[AFQMC] carbonyl sulfide (R3m): cohesive energy per atom = 4.942 eV atom⁻¹
[MACE-MPA-0 (machine-learned potential)] Cd3HgSeS3 (Ima2): speed of sound (shear waves, polycrystal) = 1.604 km/s, Debye temperature from elastic wave velocities = 178.4 K